Calculated properties

## tetragonal CuAl2 (I4/mcm), Cl at a vacancy of Al near Al on Cu's site
RPBE results
remark: not checked against measurements
formation energy relative to that of off-center Cl on Cu's site: -0.73 eV